DFT results

Formula  Symmetry  Case  Theory  Result
CoTe5  P2/m  at 3 GPa  PBEsol+SOC  DOS within ~0.2 eV of EF 0.562 states/eV per atom
Lu3SeS2  P-3m1  -  optB88-vdW  formation energy per atom -1.89 eV/atom
RbAgNa2SeS  Imm2  at the lattice parameters of RbKNa2SeS  r2SCAN  calculated bandgap energy 1.01 eV
CO2  R-3m  at 3 GPa  HSE06+D3  calculated smallest valence-to-conduction band gap at the same k-point 9.577 eV
SrSbAs  P3m1  on the lattice of BaSbAs  WC  DOS within ~0.2 eV of EF 0.269 states/eV per atom
ZrTaNb2N4  Pmm2  -  r2SCAN  DOS within ~0.2 eV of EF 0.347 states/eV per atom
Hf2N2S  I4/mmm  -  r2SCAN+SOC  formation energy per atom -1.82 eV/atom
NaAlSe2O8  C2/m  -  DD-r2SCANH  calculated bandgap energy 7.69 eV